Experiment gives GaN (P63mc) a formation enthalpy of -160 kJ/mol. According to DFT (r2SCAN), rock salt GaN [Fm-3m] has an enthalpy of formation of -0.18 eV/atom.
At the r2SCAN+rVV10 level, In2Se2S [C2/m] shows an enthalpy of formation of -0.66 eV/atom.
At the r2SCAN+U level, Bi12NiO20 [C2] shows an enthalpy of formation of -1.29 eV/atom.
At the DFT (r2SCAN) level, Ca2RuH6 [Fm-3m] shows an enthalpy of formation of -0.71 eV/atom.